Simulation summary

compound & space group & case & method & remark & result \\
\hline
wurtzite GaN & - & defect pair of interstitial N and interstitial N (N_i–N_i), charge +1, spin 1/2, about C1 symmetry & DFT-HSE06 & - & integrated spin density summed over all Ga sites 0.07 electrons; integrated spin density summed over all N sites 0.93 electrons \\
InGaZnO4 & P2/m, monoclinic & defect pair of N substituting for O and the In vacancy (N_O–V_In), Ga and Zn ordered in rows, charge 0, spin 1, on the In site with 6 O at a mean 2.19 Å and the O site with 1 Ga and 3 In at a mean 2.15 Å, about C1 symmetry & r2SCAN on HSE06 geometries & - & integrated spin density summed over all Ga sites 0.00 electrons; integrated spin density summed over all In sites 0.08 electrons; integrated spin density summed over all N sites 0.85 electrons; integrated spin density summed over all O sites 1.01 electrons; integrated spin density summed over all Zn sites 0.06 electrons \\
beta-Ga2O3 & - & defect pair of Mg substituting for Ga and the O vacancy (Mg_Ga–V_O), charge 0, spin 1/2, on the O site with 3 Ga at a mean 1.91 Å and the Ga site with 6 O at a mean 2.00 Å, about C1 symmetry & r2SCAN on HSE06 geometries & this charge is never the stable one & integrated spin density summed over all Ga sites 0.59 electrons; integrated spin density summed over all Mg sites 0.05 electrons; integrated spin density summed over all O sites 0.36 electrons \\